{"formula": "InGaZnO4 in the amorphous phase", "case": "O atom (bonded to 1 Ga and 2 Zn; to 1 Ga and 3 Zn without the defect; 2.81 Å from the defect) at an O vacancy holding two H (charge 0; as two H on metals; the missing O was bonded to 3 In and 1 Zn; nearest metals In at 2.1 Å, In at 2.3 Å, Zn at 2.3 Å, In at 2.4 Å and Zn at 2.9 Å)", "xc": "LAK on r2SCAN geometries", "remark": "such values missed their lab check; a learned potential made the glass; includes a lasting rearrangement of the glass", "quadrupole coupling C_Q of ¹⁷O [MHz]": 3.94}
{"formula": "amorphous In-Ga-Zn-O (In:Ga:Zn = 2:1:1)", "case": "O atom (bonded to 1 In and 2 Ga at 1.82 to 2.20 Å), quenched structure 4, no defects", "xc": "LAK on r2SCAN geometries", "remark": "such values missed their lab check; a learned potential made the glass; the sign means little, as η is near 1", "quadrupole coupling C_Q of ¹⁷O [MHz]": 4.30}
{"formula": "amorphous In-Ga-Zn-O (In:Ga:Zn = 1:1:4)", "case": "O atom (bonded to 4 Zn at 1.93 to 2.08 Å), quenched structure 1, no defects", "xc": "r2SCAN with semicore states", "remark": "such values missed their lab check; a learned potential made the glass", "quadrupole coupling C_Q of ¹⁷O [MHz]": -0.95}
{"formula": "amorphous In-Ga-Zn-O (In:Ga:Zn = 2:1:2)", "case": "O atom (bonded to 2 In and 2 Zn; 3.78 Å from the defect) at an O vacancy (charge +2; the missing O was bonded to 3 In; nearest metals In at 2.5 Å, In at 2.5 Å, In at 2.5 Å, In at 3.3 Å and Zn at 3.4 Å)", "xc": "r²SCAN", "remark": "such values missed their lab check; a learned potential made the glass; includes a lasting rearrangement of the glass", "quadrupole coupling C_Q of ¹⁷O [MHz]": 4.14, "field-gradient asymmetry η": 0.43}
{"formula": "amorphous In-Zn oxide (In:Zn = 1:2)", "case": "O atom (bonded to 2 In and 1 Zn; to 3 In and 1 Zn without the defect; 3.95 Å from the defect) at interstitial H (charge -1; as a hydroxyl; nearest metals Zn at 2.5 Å, Zn at 2.5 Å, Zn at 2.7 Å, In at 2.9 Å and Zn at 3.1 Å)", "xc": "HSE06 on r2SCAN geometries", "remark": "such values missed their lab check; a learned potential made the glass; it may ionize in a larger cell; metals trap two of the electrons, and in HSE06 such forms are almost never as stable as charge +1; includes a lasting rearrangement of the glass", "quadrupole coupling C_Q of ¹⁷O [MHz]": 4.27}
{"formula": "amorphous In-Ga-Zn-O (In:Ga:Zn = 3:1:2)", "case": "O atom (bonded to 1 In and 2 Zn; 3.07 Å from the defect) at an O vacancy holding two H (charge +2; as one H on metal and a hydroxyl; the missing O was bonded to 4 In; nearest metals In at 2.0 Å, In at 2.2 Å, In at 2.3 Å, In at 2.5 Å and Ga at 3.5 Å)", "xc": "HSE06 on r2SCAN geometries", "remark": "such values missed their lab check; a learned potential made the glass; includes a lasting rearrangement of the glass", "quadrupole coupling C_Q of ¹⁷O [MHz]": 4.74}
{"formula": "amorphous In-Ga-Zn-O (In:Ga:Zn = 5:1:3)", "case": "O atom (bonded to 3 In; 3.22 Å from the defect) at interstitial H (charge -1; as a hydroxyl; nearest metals Ga at 2.4 Å, In at 2.4 Å, In at 2.7 Å, Ga at 2.9 Å and In at 2.9 Å)", "xc": "HSE06 on r2SCAN geometries", "remark": "such values missed their lab check; a learned potential made the glass; the structure isn't a minimum in HSE06; metals trap two of the electrons, and in HSE06 such forms are almost never as stable as charge +1; includes a lasting rearrangement of the glass", "quadrupole coupling C_Q of ¹⁷O [MHz]": 6.08}